Computed values

r²SCAN+rVV10 run on hydroxylated m-HfO2(-111) slab with 2.3 singly coordinated and 2.3 bridge-bonded OH groups per nm² of surface, surface O atom (bonded to 3 Hf, and to Hf of the adsorbate; 1.3 Å below the adsorbate-free surface's top heavy atom) beside intact adsorbed HfBr4, at a coverage of 0.76/nm² (remark: at best metastable, as a reacted form is lower; a bond of the surface opens) finished: shortest bond length O-Hf = 2.25 Å, longest bond length O-Hf = 2.27 Å, bond length O-Hf (to the adsorbate) = 2.21 Å